First-principles data

With r²SCAN+rVV10, we obtain for one Mo adatom on Mo(110) with substitutional Cu at x = 0.25 in the first atomic layer (remark: the added element's arrangement is assumed) an energy change on exchange with a top-layer atom of -1.369 eV. Calculations on one adsorbed Ru atom on an Ta(100) substrate with r²SCAN+rVV10 yield an energy change on exchange with a top-layer atom of 1.403 eV. Calculations on one W adatom on W(110) with substitutional Pb at x = 0.25 in the first atomic layer with r²SCAN+rVV10 (remark: the adatom is metastable, as it's lower once it enters or rearranges the surface; the added element's arrangement is assumed) yield an energy change on exchange with a top-layer atom of -3.015 eV. With RPBE, we obtain for a single ruthenium adatom on Co(0001) whose surface layer is a quarter Ta (remark: the added element's arrangement is assumed) an energy change on exchange with a top-layer atom of -0.184 eV. Calculations on a single Ru adatom on Rh(111) covered by one pseudomorphic Cu layer with DFT-PBEsol (remark: the adatom is metastable, as it's lower once it enters or rearranges the surface; it's partly embedded in the top layer; functionals disagree on its spin; the added element's arrangement is assumed) yield an energy change on exchange with a top-layer atom of -1.149 eV. With DFT-PBEsol, we obtain for a single Ru adatom on two layers of pseudomorphic Co on Cu(100) (remark: the added element's arrangement is assumed) an energy change on exchange with a top-layer atom of -0.266 eV. Calculations on one adsorbed W atom on an Pt(111) substrate with r²SCAN+rVV10 (remark: the program warned about an electronic state) yield an energy change on exchange with a top-layer atom of -2.166 eV. Calculations on one adsorbed Si atom on an Ti(0001) substrate with DFT-PBEsol (remark: the program warned about an electronic state) yield an energy change on exchange with a top-layer atom of -0.822 eV. With r²SCAN+rVV10, we obtain for one adsorbed Ru atom on an Ag(100) substrate an energy change on exchange with a top-layer atom of -0.723 eV. Calculations on a single W adatom on Ru(0001) covered by one pseudomorphic Pd layer with r²SCAN+rVV10 (remark: functionals disagree on its spin; the added element's arrangement is assumed) yield an energy change on exchange with a top-layer atom of -3.694 eV. Calculations on a single Mo adatom on Pd(100) with DFT-PBEsol (remark: the adatom is metastable, as it's lower once it enters or rearranges the surface; functionals disagree on its spin) yield an energy change on exchange with a top-layer atom of -1.331 eV. Calculations on one Al adatom on Al(111) with substitutional Zn at x = 0.25 in the first atomic layer with r²SCAN+rVV10 (remark: the added element's arrangement is assumed) yield an energy change on exchange with a top-layer atom of -0.139 eV. Calculations on one adsorbed Mo atom on an Ir(110) substrate with DFT-PBEsol yield an energy change on exchange with a top-layer atom of -0.368 eV.